Computed values

In2Al (#70), (010) slab, d_slab = 4.8 Å by r2SCAN meta-GGA → mean NN distance 2.869 Å, film thickness measured between the outermost atomic centers 3.252 Å, separation of the closest pair of atoms 2.818 Å
In4GaBAs6 (#1), neutral Ga on the In site (site 1 of 4), pure-element reservoirs, 36-atom supercell by SG4 (remark: doubtful: it includes the strain energy of another functional's geometry) → formation energy -0.37 eV
KHBr2 (#140), (100) slab, d_slab = 7.3 Å by HSE06 hybrid DFT → film thickness measured between the outermost atomic centers 6.296 Å, separation of the closest pair of atoms 1.498 Å
In2GaAlTe4 (#121), (100) slab, d_slab = 12.4 Å by HSE06 hybrid DFT → calculated VBM–CBM gap 0.61 eV